Computed values

Within PBEsol, the (101̄0) surface of AlSc₂ in No. 194 (8.4 Å thick) is found to have a near-Fermi-level density of states (DOS, window half-width ≈ 0.2 eV) of 1.013 states/eV per atom.

The (112̄0) surface of 6R-CaSi₂ (7.8 Å thick) was studied in r2SCAN, where its near-Fermi-level density of states (DOS, window half-width ≈ 0.2 eV) equals 0.244 states/eV per atom.

The (100) surface of D022 Ni₃V (5.2 Å thick) was studied in PBEsol, where its near-Fermi-level density of states (DOS, window half-width ≈ 0.2 eV) equals 1.419 states/eV per atom.

Within BLYP, AgCu₂Sn in No. 63 (remark: doubtful) is found to have a near-Fermi-level density of states (DOS, window half-width ≈ 0.2 eV) of 0.267 states/eV per atom.

CN₄Ti₄V in No. 71 was studied in r2SCAN, where its near-Fermi-level density of states (DOS, window half-width ≈ 0.2 eV) equals 0.444 states/eV per atom.

The (001) surface of B31 MnP (11.7 Å thick) was studied in LDA, where its near-Fermi-level density of states (DOS, window half-width ≈ 0.2 eV) equals 0.590 states/eV per atom, its spin polarization P close to the Fermi level equals -36.81 % and its max. atomic spin moment ms equals 2.592 μ_B.

Within LDA, As₃BiNi₄ in No. 44 is found to have a near-Fermi-level density of states (DOS, window half-width ≈ 0.2 eV) of 0.432 states/eV per atom.

Within LDA, a two-dimensional (2D) nanosheet of MoNbSe₄ in No. 51 (number of layers: 2) is found to have a near-Fermi-level density of states (DOS, window half-width ≈ 0.2 eV) of 0.684 states/eV per atom.